Calculated properties

bare Ag(111) surface, ordered monolayer of the phosphonic acid C4H11O3P (R-PO(OH)2 → RPO3* + H2, R = butyl), areal density 3.47 nm⁻², 1-molecule supercell; optB88-vdW on rev-vdW-DF2 geometries (remark: this kind of calculation missed its lab check; such changes were mostly too negative; noisy by about 0.05 eV); Φ_coated − Φ_uncoated 0.09 eV
pristine RuAl(110), ordered monolayer of the carboxylic acid C12H22O2 (R-COOH → RCOO* + ½ H2, R = undec-10-enyl), areal density 5.32 nm⁻², 2-molecule supercell; optB88-vdW on rev-vdW-DF2 geometries (remark: this kind of calculation missed its lab check; r2SCAN+rVV10's magnetism here may be an artefact; such changes were mostly too negative; noisy by about 0.05 eV); Φ_coated − Φ_uncoated -1.15 eV